Computed values

At the r²SCAN+D3(BJ)-ATM level, Mg4S2I3Br in Cm, monoclinic (same cell size and shape as Mg4Se2I3Br) (remark: doubtful) shows an electron effective mass of 0.46 m_e.

At the DFT (PBEsol) level, AlVO4 in Cmcm (remark: doubtful) shows an electron effective mass of 2.27 m_e.